[DFT-HSE06] Mg4Zn3CdSe8 (space group C2), under uniaxial strain of +4.5% in the [001] direction: calculated energy band gap = 2.68 eV
[revTPSS] Hf2ZrTiSi4 (space group Pm) (remark: doubtful: it includes the strain energy of another functional's geometry): heat of formation = -0.95 eV per atom